{"formula": "tetraboron carbide", "sg": "Cm", "xc": "r2SCAN", "density [g/cm^3]": 2.54, "decomposition energy (negative if stable) [meV/atom]": -42, "energy of cohesion [eV/atom]": 6.60, "experimental value": "B4C (R-3m): density 2.52 g/cm³ (pore-free), cohesive energy 3020 kJ/mol, or 6.26 eV per atom"}